First-principles data

Carbon-site nitrogen (N_C) (next to 3 Hf and 3 Ta) in trigonal Hf₅TaC₂ (space group P3m1) (x_N = 12.5%) was studied in r2SCAN, where its lattice constant a equals 3.201 Å, its lattice constant c equals 15.57 Å, its mean distance from the doped site to its 6 nearest neighbours equals 2.246 Å and its change in volume per atom equals -0.259 %. Within r2SCAN, calcium-site copper (Cu_Ca) in rhombohedral CaMnF₆ (space group R3̄) (1 out of 4) is found to have a lattice constant a of 5.101 Å, a lattice constant c of 13.98 Å, a mean distance from the doped site to its 6 nearest neighbours of 2.033 Å and a change in volume per atom of -5.066 %. Gallium-site lead (Pb_Ga) in orthorhombic GaAlB₂As₄ (space group Amm2) (1 out of 4) was studied in r2SCAN, where its lattice constant a equals 3.706 Å, its lattice constant b equals 7.349 Å, its lattice constant c equals 10.89 Å, its mean distance from the doped site to its 4 nearest neighbours equals 2.643 Å and its change in volume per atom equals 2.656 %. Tungsten-site titanium (Ti_W) (site 1 of 2) in hexagonal W₄MoC₅ (space group P6̄m2) (1 out of 16) was studied in r2SCAN, where its lattice constant a equals 2.914 Å, its lattice constant c equals 14.14 Å, its mean distance from the doped site to its 6 nearest neighbours equals 2.222 Å and its change in volume per atom equals 0.036 %.